DFT results

At the rSCAN level, triclinic Se5S3 (P1, #1) (remark: doubtful: it includes the strain energy of another functional's geometry) shows an alloy formation energy referenced to the C2221 phases of sulfur and selenium of 22.39 meV per atom.